ωB97M-V//ωB97X-D3(BJ) gives gaseous HfS (name: hafnium monosulfide) (remark: not checked against measurements; includes a large, rough spin-orbit shift) a vertical electron affinity of 1.04 eV, an adiabatic electron affinity of 1.14 eV and an anion vertical detachment energy of 1.30 eV. B2GP-PLYP-D3(BJ)//ωB97X-D3(BJ) predicts that gaseous OsI2 (name: osmium diiodide) (remark: not checked against measurements; probably a little low, as the bonds to iodine come out too short) has a vertical electron affinity of 2.81 eV and an anion vertical detachment energy of 2.89 eV. CCSD(T)//ωB97X-D3(BJ) predicts that gaseous PhCHO (name: benzaldehyde) (remark: not checked against measurements) has a vertical electron affinity of -0.02 eV and an anion vertical detachment energy of 0.44 eV. PBE0-D3(BJ)//ωB97X-D3(BJ) gives gaseous GaBr2I (name: dibromoiodogallium) (remark: not checked against measurements; probably a little low, as the bonds to iodine come out too short) a vertical electron affinity of 0.89 eV and an anion vertical detachment energy of 3.10 eV. r2SCAN-D4//ωB97X-D3(BJ) predicts that gaseous CoCl(CO)3 (name: tricarbonylchlorocobalt) (remark: not checked against measurements; the double hybrid and the other functionals disagree; a ground state's spin is unsure) has a vertical electron affinity of 1.60 eV. r2SCAN-D4//ωB97X-D3(BJ) gives gaseous Co(MeCp)2 (name: bis(methylcyclopentadienyl)cobalt) (remark: not checked against measurements) a vertical electron affinity of 0.12 eV, an adiabatic electron affinity of 0.44 eV and an anion vertical detachment energy of 1.03 eV. CCSD(T)//ωB97X-D3(BJ) gives gaseous InF2I (name: difluoroiodoindium) (remark: not checked against measurements; probably a little low, as the bonds to iodine come out too short) a vertical electron affinity of 1.23 eV and an anion vertical detachment energy of 3.31 eV. ωB97M-V//ωB97X-D3(BJ) gives gaseous CoI3 (name: cobalt triiodide) (remark: not checked against measurements; unsure, as CCSD(T) disagrees; not a one-electron transition, so may not be a spectrum's first strong band; probably a little low, as the bonds to iodine come out too short) a vertical electron affinity of 4.35 eV and an anion vertical detachment energy of 4.82 eV. CCSD(T)//ωB97X-D3(BJ) gives gaseous BaI2 (name: barium diiodide) (remark: not checked against measurements; probably a little low, as the bonds to iodine come out too short) a vertical electron affinity of 1.07 eV and an anion vertical detachment energy of 1.18 eV. PBE0-D3(BJ)//ωB97X-D3(BJ) gives gaseous AuBr (name: gold monobromide) (remark: not checked against measurements) a vertical electron affinity of 2.00 eV, an adiabatic electron affinity of 2.11 eV and an anion vertical detachment energy of 2.31 eV. CCSD(T)//ωB97X-D3(BJ) predicts that gaseous RhOI2 (name: diiodooxorhodium) (remark: not checked against measurements; probably a little low, as the bonds to iodine come out too short) has a vertical electron affinity of 2.86 eV. CCSD(T)//ωB97X-D3(BJ) predicts that gaseous SnFI3 (name: fluorotriiodotin) (remark: not checked against measurements; probably a little low, as the bonds to iodine come out too short) has a vertical electron affinity of 1.57 eV and an anion vertical detachment energy of 3.11 eV. r2SCAN-D4//ωB97X-D3(BJ) gives gaseous HfI4 (name: hafnium tetraiodide) (remark: not checked against measurements; probably a little low, as the bonds to iodine come out too short) a vertical electron affinity of 1.19 eV and an anion vertical detachment energy of 1.89 eV. r2SCAN-D4//ωB97X-D3(BJ) predicts that gaseous AsH2I (name: iodoarsine) (remark: not checked against measurements; probably a little low, as the bonds to iodine come out too short) has a vertical electron affinity of 0.38 eV and an anion vertical detachment energy of 2.25 eV. r2SCAN-D4//ωB97X-D3(BJ) predicts that gaseous Ni(CO) (name: carbonylnickel) (remark: not checked against measurements) has a vertical electron affinity of 0.79 eV, an adiabatic electron affinity of 0.85 eV and an anion vertical detachment energy of 0.83 eV. PBE0-D3(BJ)//ωB97X-D3(BJ) gives gaseous GeBrI2 (name: bromodiiodogermyl radical) (remark: not checked against measurements; probably a little low, as the bonds to iodine come out too short) a vertical electron affinity of 2.92 eV and an anion vertical detachment energy of 3.99 eV.